First-principles data

formula; case; theory; remark; ¹⁷O quadrupolar coupling constant C_Q [MHz]
InGaZnO₄ in the amorphous state; "O atom (bonded to 2 Ga and 1 Zn; to 1 In, 2 Ga and 1 Zn without the defect; 3.92 Å from the defect) at interstitial H (charge +1; as a hydroxyl; nearest metals Ga at 2.4 Å, Ga at 2.5 Å, Zn at 2.7 Å, Ga at 3.0 Å and Ga at 3.1 Å)"; LAK on r²SCAN geometries; "such values missed their lab check; a learned potential made the glass"; 4.31